Computed values

a-In-Ga-O (cation ratio In:Ga = 1:2), O atom (bonded to 1 In and 2 Ga at 1.83 to 2.09 Å) (the 3rd highest in coupling of 3 such), pristine structure from quench run 6 by HSE06 on r2SCAN geometries (remark: such values missed their lab check; a learned potential made the glass) → ¹⁷O quadrupole coupling C_Q (eQV_zz/h) 5.47 MHz